DFT results

In3Ga [Cmmm], at 4 GPa; PBE (remark: doubtful); avg. Fermi velocity vF: 10.75 10⁵ m/s
trigonal GeBi2Sb2Te7 [P-3m1]; LDA (remark: doubtful: the gap is so narrow that the bands may be inverted); average electron effective mass: 0.09 m_0